First-principles data

We ran r²SCAN+D3(BJ) on a Ga dopant on a Ge site in ZrGe (zirconium monogermanide) in Pnma, #62 (1 out of 16) and found that its density of states within about 0.4 eV of the Fermi energy is 0.321 states/eV per atom.
We ran DFT-r2SCAN on Fe5Al3B2 in P4/mbm, #127 and found that its length of lattice vector a is 8.589 Å and its unit-cell parameter c is 2.882 Å.